{"formula": "Ca3SbP", "sg": "C2/m", "xc": "r²SCAN+rVV10", "hole mass (normal to the bc plane) [m_e]": 0.40, "hole mass (along c) [m_e]": 2.7, "hole mass (along b) [m_e]": 4.0}